Crystal & Space group & Case & Functional & Computed E_g^dir [eV] & experimental value \\
\hline
cubic rubidium sulfide & - & - & DFT (PBE) & 2.382 & - \\
tetragonal B₂NAs & P4̄m2, no. 115 & +1.5% [110] uniaxial strain & GFN1-xTB (tight binding) & 2.176 & - \\
cuprite (cuprous oxide) & - & - & PBE+D3 & 0.517 & band gap = 2.2 eV (direct) \\
trigonal ordered Sc₀.₅In₀.₅N & P3m1, no. 156 & +1.2% equibiaxial strain in (0001) & HSE06 hybrid DFT & 2.502 & - \\